Computed values

r2SCAN molecular dynamics gives the recoil ejection of H from the surface of fluorinated monoclinic HfO2(001), with 7.6 bridging F per nm², then modified (added HF: 0.9 per nm²) (single trajectory, H bonded to 1 surface O atom and 0.04 Å lower than the highest atom, given 5.681 eV of kinetic energy along the outward normal, 1.06 nm² supercell, T = 0 K) a m(H) within the atomic spheres at t = 1.79 fs of 0.00 Bohr magnetons, a m(H) within the atomic spheres at t = 4.52 fs of 0.25 Bohr magnetons, a m(H) within the atomic spheres at t = 9.25 fs of 0.34 Bohr magnetons and a m(H) within the atomic spheres at t = 16.17 fs of 0.37 Bohr magnetons.
r2SCAN molecular dynamics gives the recoil ejection of H from the surface of HCl/Si(100) at a coverage of 0.8 HCl per nm² (starting from the clean p(2×2) buckled-dimer surface) (single trajectory, H bonded to 1 surface Si atom and 0.49 Å lower than the highest atom, given 3.683 eV of kinetic energy along the outward normal, 1.18 nm² supercell, T = 0 K) a m(H) within the atomic spheres at t = 2.14 fs of 0.00 Bohr magnetons, a m(H) within the atomic spheres at t = 4.97 fs of 0.00 Bohr magnetons, a m(H) within the atomic spheres at t = 9.22 fs of 0.32 Bohr magnetons and a m(H) within the atomic spheres at t = 15.28 fs of 0.36 Bohr magnetons.
r2SCAN molecular dynamics gives the recoil ejection of H from the surface of OH,H-passivated AlN(101̄0) (1 OH per outermost Al, 1 H per outermost N) (0.93 nm² slab at 0 K, outermost H with 1 bond to substrate O, launched at 6.419 eV along the outward normal, single run) a m(H) within the atomic spheres at t = 1.61 fs of 0.00 Bohr magnetons, a m(H) within the atomic spheres at t = 3.69 fs of 0.00 Bohr magnetons, a m(H) within the atomic spheres at t = 7.36 fs of 0.31 Bohr magnetons, a m(H) within the atomic spheres at t = 15.4 fs of 0.38 Bohr magnetons, a m(H) within the atomic spheres at t = 23.04 fs of 0.38 Bohr magnetons and a m(H) within the atomic spheres at t = 32.24 fs of 0.38 Bohr magnetons.